Crystal	System	Theory	Remark	Stable charge state across the band gap of monolayer MoS2 [e]
O vacancy near the interface of amorphous SiO2 on monolayer MoS2	1.8 Å into the a-SiO2 from interface 1	TASK	one site in one model; shallow levels aren't counted	0.00